| Crystal | Symmetry | System | Theory | E_vac − E_VBM [eV] | experimental value |
|---|---|---|---|---|---|
| tungsten molybdenum sulfide (W2MoS6) | - | nanosheet | DFT (LDA) | 6.0 | - |
| cubic indium antimonide (InSb) | Pa-3 | (0 0 1) surface, 4.0 Å film | DFT-PBE | 5.1 | InSb (F-43m): ionisation energy 4.8 eV (photoemission threshold) |
| Ga2Se3 | - | (010) film, about 12 Å thick, with Te for the outermost Se | WC | 5.0 | - |
| hexagonal calcium copper phosphide (CaCuP) | P63/mmc | (11-20) surface, 8.0 Å film | DFT (LDA) | 3.9 | - |
| monoclinic WMoS2Se2 | Cm | nanosheet, 5 layers | DFT (LDA) | 5.3 | - |
| cubic BAs | F-43m | (110) surface, 11.9 Å film | DFT-PBE | 5.1 | - |
| MgCd2Zn3O6 | P31m | (10-10) surface, 10.2 Å film | DFT-r2SCAN | 5.9 | - |
| MgZnSe2 | P3m1 | (11-20) surface, 8.3 Å film | DFT-r2SCAN | 6.3 | - |